DFT results

crystal  case  functional  remark  result
CH3CHO on Co(0001)  -  rev-vdW-DF2  -  adsorption zero-point energy difference, adsorbed minus free state 0.04 eV; net Bader charge of the adsorbate -0.54 e; adsorbate-induced work function change, one adsorbate per 0.85 nm² -0.68 eV; highest harmonic vibrational frequency of the adsorbate 3017 1/cm
one Pt atom filling a single Al vacancy 2.2 Å beneath the Al/Rh-terminated (110) facet of RhAl  -  RPBE on rescaled rev-vdW-DF2 geometries  the same calculation in rev-vdW-DF2 missed its lab check on pure metals  substitution energy of Pt for Al relative to bulk Pt and bulk Al 2.58 eV; segregation energy ΔE_seg referenced to a like site 4.3 Å beneath the surface (negative values favour this site) -0.02 eV
diamond cubic silicon  Sb–vacancy pair (E center) (Sb(Si)–V(Si)), charge -2, spin 1/2, about D3d symmetry, nucleus: Sb with 6 Si at 2.82 to 2.83 Å, part of the defect, 2.82 Å from the atom with the most spin  DD-PBE0 on HSE06 geometries  probably depends on the cell's size; sensitive to the k-mesh  electric quadrupole coupling eQV_zz/h of the antimony-121 nucleus -151 MHz; site spin magnetisation (Voronoi-cell integration) 0.067 electrons
amorphous Ga2O3 (a-Ga2O3)  Ga atom (neighbours O at 1.86, 1.93, 1.95, 1.96 and 2.00 Å; nearest metal Ga at 2.81 Å; 2.33 Å from the defect) at interstitial H (charge +1; as a hydroxyl; nearest metals Ga at 2.3 Å, Ga at 2.3 Å, Ga at 2.8 Å, Ga at 2.8 Å and Ga at 3.2 Å)  LAK on r2SCAN geometries  such values missed their lab check; a learned potential made the glass  ⁷¹Ga C_Q 9.5 MHz; quadrupolar asymmetry parameter ηQ 0.53